First-principles data

At the transition-state theory with Eckart tunneling on PW6B95-D3(BJ)//ωB97X-D3(BJ) level, the gas-phase protolysis SiHI2N(CH3)2 + HI → SiI3N(CH3)2 + H2 (remark: the same calculation in ωB97M-V missed its lab check on rates) shows a log10 of the rate constant in cm³ molecule⁻¹ s⁻¹ (100 °C, high-pressure limit) of -32.9, a log10 of the rate constant in cm³ molecule⁻¹ s⁻¹ (200 °C, high-pressure limit) of -28.9, a log10 of the rate constant in cm³ molecule⁻¹ s⁻¹ (300 °C, high-pressure limit) of -26.3 and a log10 of the rate constant in cm³ molecule⁻¹ s⁻¹ (400 °C, high-pressure limit) of -24.4.

According to DFT (r2SCAN), a Zn atom (bonded to 4 O at 1.93 to 2.04 Å) in amorphous In-Zn oxide (In:Zn = 1:3) (defect-free, quenched sample 7) (remark: such values missed their lab check; a learned potential made the glass) has a quadrupole coupling C_Q of ⁶⁷Zn of 16.9 MHz and a field-gradient asymmetry η of 0.51.

At the r2SCAN+rVV10 level, WF6 adsorbed on α-cristobalite SiO2(101) with 4.9 OCH3 per nm² (coverage 0.61 per nm², intact) shows a net Bader charge on the adsorbate of -0.03 e and a vacuum level shift on adsorption of 0.27 eV.

At the PBEsol on HSE06 geometries level, Ti-site vanadium in rutile TiO₂ in P4₂/mnm, tetragonal (charge -1, spin 1, about D2h symmetry, nucleus: V with 6 O at 2.00 to 2.01 Å, part of the defect and with the most spin) (remark: transition-metal guests' couplings missed their lab check; the orbital term is left out, and may be large) shows an isotropic ⁵¹V hyperfine coupling a of -87.9 MHz and an axial ⁵¹V hyperfine coupling b (A∥ = a + 2b) of 25.3 MHz.

According to hybrid DFT (HSE06), an H interstitial defect near the Si₃N₄–GaN(11̄00) interface (5.8 Å into the GaN from interface 2, bonded to 1 Ga + 1 N at charge +1, bonded to 3 Ga at charge -1) (remark: one site in one model; one charge is only metastable; the H stays a proton, with its electrons on the stack's own atoms; this method missed its lab check) has a transition level above valence band of GaN (+1/0) of 3.52 eV, a transition level below conduction band of GaN (+1/0) of -0.31 eV, a transition level above valence band of amorphous Si3N4 (+1/0) of 2.55 eV and a transition level below conduction band of amorphous Si3N4 (+1/0) of 1.89 eV.

According to DFT (r2SCAN), C_Ge–Al_Ge in diamond-cubic Ge (at the measured lattice, charge -1, C3v symmetry, local vibrational mode: the 4th highest of 4) has a share of the mode's kinetic energy (on the defect's Al) of 0.56, a share of the mode's kinetic energy (on the defect's C) of 0.08, a share of the mode's kinetic energy (on a Ge 2.51 Å from the defect's Al, the highest in share of 3 such) of 0.06, a share of the mode's kinetic energy (on a Ge 2.51 Å from the defect's Al, the 2nd highest in share of 3 such) of 0.06, a share of the mode's kinetic energy (on a Ge 2.51 Å from the defect's Al, the 3rd highest in share of 3 such) of 0.06 and a share of the mode's kinetic energy (on a Ge 2.09 Å from the defect's C, the highest in share of 3 such) of 0.03.

According to DFT (PBEsol), the Pt monomer at an A step (square microfacet) on Pd(111) (remark: the same calculation in r2SCAN+rVV10 missed its lab check on barriers; the adatom is metastable, as it's lower once it enters or rearranges the surface) has a hopping barrier on the upper terrace of 0.154 eV, a hopping barrier along the step's foot of 0.684 eV, a barrier for descending the step by a hop, from its upper edge of 0.737 eV, a Ehrlich-Schwoebel barrier by a hop (descent saddle less terrace saddle) of 0.491 eV, a barrier for descending the step by exchange, from its upper edge of 0.246 eV and a Ehrlich-Schwoebel barrier by exchange (descent saddle less terrace saddle) of -0.001 eV.

At the PBEsol on r2SCAN geometries level, Be_W in a-W₂N (averaged over sites) (remark: not checked against measurements; a learned potential made the glass; only 2 sites gave a value; sites were chosen for an easy hop of the host's atom) shows a binding energy to a neighbouring W vacancy (positive if they attract) of 0.17 eV and an activation energy of the vacancy hop relative to W's own (barrier difference less binding) of -0.84 eV.

According to hybrid DFT (HSE06), the point defect W_Hf in monoclinic HfO₂ has a distance from the W atom to its nearest neighbour, O (charge -3) of 2.02 Å, a displacement of the W atom from the lattice site (charge -3) of 0.64 Å, a distance from the W atom to its nearest neighbour, O (charge -4) of 2.09 Å and a displacement of the W atom from the lattice site (charge -4) of 0.66 Å.

At the hybrid DFT (HSE06) level, a Si atom (bonded to 3 O at 1.62 to 1.65 Å and 1 Si at 2.56 Å; 1.3 Å from the defect's centre; 1.7 Å into the amorphous SiO2 from the interface) at an O vacancy (charge 0; 2.2 Å into the amorphous SiO2 from the interface) in a stack of SiO₂/Si₀.₇₅Ge₀.₂₅(001) strained to Si (remark: one small model of the interface; the alloy is an ordered stand-in) shows an intrinsic-atomic-orbital (IAO) charge of Si (ground state) of 1.39 e.

According to hybrid DFT (HSE06), P_N–Be_Ga in wurtzite GaN in P6₃mc, hexagonal (charge 0, spin 1/2, about Cs symmetry, nucleus: N with 1 Be at 1.73 Å and 3 Ga at 1.96 to 1.97 Å, 2.99 Å from the atom with the most spin, mean of 2 alike) has an isotropic ¹⁴N hyperfine coupling a of 10.6 MHz, an axial ¹⁴N hyperfine coupling b (A∥ = a + 2b) of 3.88 MHz, a quadrupole coupling eQVzz/h of ¹⁴N of -0.89 MHz, a field-gradient asymmetry η of 0.72, a net spin on the atom (in its Voronoi cell) of 0.074 electrons and a net s spin on the atom (in its PAW sphere) of 0.004 electrons.

According to HSE06 on r2SCAN geometries, an O atom (neighbours Ga at 1.94 Å (which has 5 O), Zn at 1.97 Å (4 O), In at 2.20 Å (5 O), In at 2.33 Å (4 O); 2.62 Å from the defect) at an O vacancy with one H 2.5 Å away (charge 0; as H on metal; the missing O was bonded to 2 In and 2 Zn; the metals nearest to the vacant site are In at 2.3 Å, Zn at 2.4 Å, Zn at 2.4 Å, In at 2.8 Å and Zn at 2.9 Å) in amorphous InGaZnO4 (remark: a learned potential made the glass; it may ionize in a larger cell; this form is never the stable one in HSE06) has a net s spin on the atom (in its PAW sphere) of 0.012 electrons and a net p spin on the atom (in its PAW sphere) of 0.039 electrons.

At the HSE06 on r2SCAN geometries level, a single interstitial Mo atom in a-Sc₂O₃ (q = +1 e, Fermi level in mid-gap, arithmetic mean over the global-minimum sites of the cells) (remark: not checked against measurements; a learned potential made the glass; charge or spin leaves the guest in some cells; an electronic state is unsure) shows a solution energy (against a free Mo atom) of -2.69 eV.

According to PBEsol on r2SCAN geometries, a PKA on the Al sublattice of AlAs in F4̄3m, cubic (10.9 eV PKA bonded to 4 As, 144-atom supercell, 0 K, recoil along [-1 1 0.2], 43° from the direction to a bonded neighbor, impact parameter 0.6 Å relative to the Al atom 4.0 Å ahead, single trajectory) (remark: not checked against measurements) has a potential energy over the perfect crystal's (at the trajectory's highest frame) of 8.13 eV.

According to rev-vdW-DF2, the reaction AlH(N(CH3)3)* → AlH* + N(CH3)3* on Al-terminated D023-ZrAl3(110) (remark: this method missed its lab check) has an activation barrier from the adsorbed reactant of 0.65 eV.

At the r2SCAN+rVV10 level, a neutral Te atom on Si's site in H-covered Si(001)-2×1, strained by +3.0% in its plane (2.51 nm² supercell) shows a mean length of the Te atom's bonds to the host (in the top atomic layer) of 2.68 Å, a mean length of the Te atom's bonds to the host (in the second atomic layer) of 2.74 Å, a mean length of the Te atom's bonds to the host (in the third atomic layer (between the dimer rows)) of 2.74 Å, a mean length of the Te atom's bonds to the host (in the third atomic layer (under a dimer row)) of 2.63 Å, a mean length of the Te atom's bonds to the host (in the fourth atomic layer (between the dimer rows)) of 2.74 Å and a mean length of the Te atom's bonds to the host (in the fourth atomic layer (under a dimer row)) of 2.62 Å.